DFT results

ωB97M-V/SMD//B3LYP-D4 gives the second transition state in the aqueous cleavage of the Si-N bond of Si(CH3)2(NH2)-NHSiH3 (a cluster model of SiCN) by HF with HCl (3 further explicit waters, etchant at 1 mol/L, its parts already together, associative path; at this point: H transfer) a Wiberg bond index (WBI) for the Si-N bond to the departing group of 0.66, an IAO charge on the central Si atom of 1.62 e and a q_IAO(leaving N) of -1.06 e. ωB97M-V/SMD//B3LYP-D4 gives the second transition state in the aqueous cleavage of the Si-N bond of SiCl(OH)2-NHSiH3 (a cluster model of nitride with leftover Cl) by OH⁻ with N(CH3)4⁺ (3 further explicit waters, etchant at 1 mol/L, its parts already together, associative path; at this point: H transfer) a Wiberg bond index (WBI) for the Si-N bond to the departing group of 0.52, an IAO charge on the central Si atom of 1.70 e and a q_IAO(leaving N) of -1.02 e. ωB97M-V/SMD//B3LYP-D4 predicts that the third intermediate in the aqueous cleavage of the Si-N bond of Si(NH2)(OH)2-NH2 (a cluster model of silicon nitride) by H3PO4 (3 further explicit waters, etchant at 1 mol/L, associative path; at this point: adduct) has a Wiberg bond index (WBI) for the Si-N bond to the departing group of 0.47, an IAO charge on the central Si atom of 1.85 e and a q_IAO(leaving N) of -0.77 e. ωB97M-V/SMD//B3LYP-D4 gives the second intermediate in the aqueous cleavage of the Si-N bond of SiF3-N(CH3)2 (a cluster model of SiCN) by HF (3 further explicit waters, etchant at 1 mol/L, associative path; at this point: adduct) a Wiberg bond index (WBI) for the Si-N bond to the departing group of 0.47, an IAO charge on the central Si atom of 2.05 e and a q_IAO(leaving N) of -0.50 e. ωB97M-V/SMD//B3LYP-D4 gives the fourth transition state in the aqueous cleavage of the Si-N bond of Si(NHSiH3)3-NH2 (a cluster model of silicon nitride) by NH3 (3 further explicit waters, etchant at 1 mol/L, associative path; at this point: Si-N breaks) a Wiberg bond index (WBI) for the Si-N bond to the departing group of 0.12, an IAO charge on the central Si atom of 1.70 e and a q_IAO(leaving N) of -0.83 e. ωB97M-V/SMD//B3LYP-D4 predicts that the second intermediate that forms as H3PO4 cleaves the Si–N bond of an aqueous Si(NHSiH3)2(OH)-NHSiH3 cluster representing silicon nitride (3 further explicit waters, etchant at 1 mol/L, associative path; at this point: adduct) has a Wiberg bond index (WBI) for the Si-N bond to the departing group of 0.40. ωB97M-V/SMD//B3LYP-D4 gives the aqueous-phase TS2 for Si-N bond dissociation of the silicon nitride cluster Si(NH2)2(OH)-NHSiH3 by F⁻ (no further explicit waters, etchant at 1 mol/L, associative path; at this point: Si-N breaks and H transfer) a Wiberg bond index (WBI) for the Si-N bond to the departing group of 0.15, an IAO charge on the central Si atom of 1.86 e and a q_IAO(leaving N) of -1.24 e. ωB97M-V/SMD//B3LYP-D4 predicts that the third transition state in the aqueous cleavage of the Si-N bond of Si(NHSiH3)(NH2)2-NHSiH3 (a cluster model of silicon nitride) by F⁻ with NH4⁺ (3 further explicit waters, etchant at 1 mol/L, its parts already together, associative path; at this point: Si-N breaks) has a Wiberg bond index (WBI) for the Si-N bond to the departing group of 0.19, an IAO charge on the central Si atom of 1.81 e and a q_IAO(leaving N) of -0.99 e. ωB97M-V/SMD//B3LYP-D4 predicts that the INT3 species formed when aqueous HF cleaves the Si-N bond of the silicon nitride cluster model SiF3-N(SiH3)2 (2 further explicit waters, etchant at 1 mol/L, associative path; at this point: adduct) has a Wiberg bond index (WBI) for the Si-N bond to the departing group of 0.41, an IAO charge on the central Si atom of 1.98 e, a q_IAO(leaving N) of -1.09 e and a Wiberg bond order (WBO) of the new silicon–oxygen bond of 0.41. ωB97M-V/SMD//B3LYP-D4 predicts that the first transition state in the aqueous cleavage of the Si-N bond of Si(OSiH3)(NH2)2-NHSiH3 (a cluster model of silicon oxynitride) by two HF (3 further explicit waters, etchant at 1 mol/L, its parts already together, associative path; at this point: Si-F forms) has a Wiberg bond index (WBI) for the Si-N bond to the departing group of 0.81, an IAO charge on the central Si atom of 1.81 e, a q_IAO(leaving N) of -1.18 e and a Wiberg index for the partially formed Si-F bond of 0.14. ωB97M-V/SMD//B3LYP-D4 gives the sixth transition state in the aqueous cleavage of the Si-N bond of SiF3-N(SiH3)2 (a cluster model of silicon nitride) by H2O2 (keeping its O-O bond) (3 further explicit waters, etchant at 1 mol/L, associative path; at this point: Si-N breaks and H transfer) a Wiberg bond index (WBI) for the Si-N bond to the departing group of 0.12, an IAO charge on the central Si atom of 1.97 e and a q_IAO(leaving N) of -1.15 e. ωB97M-V/SMD//B3LYP-D4 gives the second transition state in the aqueous cleavage of the Si-N bond of Si(CH2SiH3)(OH)2-NHSiH3 (a cluster model of SiCN) by HF with HCl (3 further explicit waters, etchant at 1 mol/L, its parts already together, associative path; at this point: Si-N breaks) a Wiberg bond index (WBI) for the Si-N bond to the departing group of 0.17, an IAO charge on the central Si atom of 1.84 e and a q_IAO(leaving N) of -0.99 e. ωB97M-V/SMD//B3LYP-D4 gives the first TS of Si-N bond scission by the H2F3⁻ ion in aqueous solution (Si(NHSiH3)(NH2)2-NH2 cluster model of silicon nitride) (3 further explicit waters, etchant at 1 mol/L, associative path; at this point: Si-F forms) a Wiberg bond index (WBI) for the Si-N bond to the departing group of 0.81, an IAO charge on the central Si atom of 1.75 e, a q_IAO(leaving N) of -1.06 e and a Wiberg index for the partially formed Si-F bond of 0.14. ωB97M-V/SMD//B3LYP-D4 predicts that the first intermediate of Si-N bond cleavage by H2F3⁻ in the silicon nitride cluster model Si(NH2)(OH)2-NHSiH3 in aqueous solution (3 further explicit waters, etchant at 1 mol/L, associative path; at this point: adduct) has a Wiberg bond index (WBI) for the Si-N bond to the departing group of 0.77, an IAO charge on the central Si atom of 1.85 e, a q_IAO(leaving N) of -1.19 e and a Wiberg bond order (WBO) of the new silicon–fluorine bond of 0.49. ωB97M-V/SMD//B3LYP-D4 predicts that silicon nitride cluster Si(NH2)3-NH2, first transition state of aqueous Si-N bond cleavage by acid hydrolysis with H3O⁺ (4 further explicit waters, etchant at 1 mol/L, associative path; at this point: Si-O forms) has a Wiberg bond index (WBI) for the Si-N bond to the departing group of 0.86, an IAO charge on the central Si atom of 1.75 e, a q_IAO(leaving N) of -1.04 e and a Wiberg index for the partially formed Si-O bond of 0.12. ωB97M-V/SMD//B3LYP-D4 predicts that the first intermediate in the aqueous cleavage of the Si-N bond of Si(OH)2F-NHSiH3 (a cluster model of silicon nitride) by HO2⁻ (keeping its O-O bond) (3 further explicit waters, etchant at 1 mol/L, associative path; at this point: adduct) has a Wiberg bond index (WBI) for the Si-N bond to the departing group of 0.73, an IAO charge on the central Si atom of 1.85 e and a q_IAO(leaving N) of -1.19 e. ωB97M-V/SMD//B3LYP-D4 gives the third transition state in the aqueous cleavage of the Si-N bond of Si(CH3)2(NH2)-NHSiH3 (a cluster model of SiCN) by HF with HCl (3 further explicit waters, etchant at 1 mol/L, its parts already together, associative path; at this point: Si-N breaks) (remark: the vibrations don't confirm a saddle) a Wiberg bond index (WBI) for the Si-N bond to the departing group of 0.15, an IAO charge on the central Si atom of 1.70 e and a q_IAO(leaving N) of -1.00 e. ωB97M-V/SMD//B3LYP-D4 predicts that the fourth transition state in the aqueous cleavage of the Si-N bond of Si(NH2)2-NH in the ring Si(NH2)2NH(SiH2NH)3 (a cluster model of silicon nitride) by acid hydrolysis with H3O⁺ (3 further explicit waters, etchant at 1 mol/L, associative path; at this point: Si-N breaks) has a Wiberg bond index (WBI) for the Si-N bond to the departing group of 0.20, an IAO charge on the central Si atom of 1.76 e and a q_IAO(leaving N) of -0.98 e. ωB97M-V/SMD//B3LYP-D4 predicts that the SiF3-NHSiH3 cluster model of silicon nitride at the third transition state of Si–N cleavage by HF2⁻(aq) (2 further explicit waters, etchant at 1 mol/L, associative path; at this point: Si-O forms and H transfer) has a Wiberg bond index (WBI) for the Si-N bond to the departing group of 0.49, an IAO charge on the central Si atom of 2.04 e, a q_IAO(leaving N) of -0.98 e and a Wiberg index for the partially formed Si-O bond of 0.05. ωB97M-V/SMD//B3LYP-D4 gives the third transition state in the aqueous cleavage of the Si-N bond of Si(NH2)2-NH in the ring Si(NH2)2NH(SiH2NH)3 (a cluster model of silicon nitride) by water (helped by H3PO4) (3 further explicit waters, etchant at 1 mol/L, associative path; at this point: Si-O forms) a Wiberg bond index (WBI) for the Si-N bond to the departing group of 0.73, an IAO charge on the central Si atom of 1.72 e, a q_IAO(leaving N) of -1.17 e and a Wiberg index for the partially formed Si-O bond of 0.12. ωB97M-V/SMD//B3LYP-D4 predicts that the second transition state (TS2) for breaking the Si-N bond of the Si3N4 model cluster Si(OH)3-NH2 with NH3 in water (3 further explicit waters, etchant at 1 mol/L, associative path; at this point: Si-N breaks) has a Wiberg bond index (WBI) for the Si-N bond to the departing group of 0.15, an IAO charge on the central Si atom of 1.84 e and a q_IAO(leaving N) of -0.82 e. ωB97M-V/SMD//B3LYP-D4 gives the first transition state in the aqueous cleavage of the Si-N bond of SiF3-N(SiH3)2 (a cluster model of silicon nitride) by HF (2 further explicit waters, etchant at 1 mol/L, associative path; at this point: Si-F forms and H transfer) a Wiberg bond index (WBI) for the Si-N bond to the departing group of 0.81, an IAO charge on the central Si atom of 2.03 e, a q_IAO(leaving N) of -1.35 e and a Wiberg index for the partially formed Si-F bond of 0.15. ωB97M-V/SMD//B3LYP-D4 gives the eighth intermediate in the aqueous cleavage of the Si-N bond of SiF2-NH in the ring SiF2NH(SiH2NH)3 (a cluster model of silicon nitride) by water (helped by H3PO4) (3 further explicit waters, etchant at 1 mol/L, associative path; at this point: adduct) a Wiberg bond index (WBI) for the Si-N bond to the departing group of 0.53, an IAO charge on the central Si atom of 1.89 e, a q_IAO(leaving N) of -0.97 e and a Wiberg bond order (WBO) of the new silicon–oxygen bond of 0.68. ωB97M-V/SMD//B3LYP-D4 gives the third intermediate in the aqueous cleavage of the Si-N bond of Si(OH)2F-NHSiH3 (a cluster model of silicon nitride) by HF with H3PO4 (3 further explicit waters, etchant at 1 mol/L, its parts already together, associative path; at this point: adduct) a Wiberg bond index (WBI) for the Si-N bond to the departing group of 0.43, an IAO charge on the central Si atom of 1.96 e and a q_IAO(leaving N) of -0.94 e.